{"compound": "In2B4As3Sb3", "space_group": "P3m1", "method": "DFT (r2SCAN)", "ΔHf [eV per atom]": 0.20}
{"compound": "Sr4As", "space_group": "Pm-3m", "method": "DFT (PBEsol)", "lowest Γ-point phonon frequency excluding acoustic modes (imaginary reported as negative) [cm⁻¹]": 46.07}
{"compound": "Ir4NiAu", "space_group": "P4/mmm", "method": "r2SCAN+rVV10", "volume [Å³/atom]": 14.0}
{"compound": "SnGe3", "space_group": "R3m", "method": "DFT (r2SCAN)", "volume [Å³/atom]": 25.9}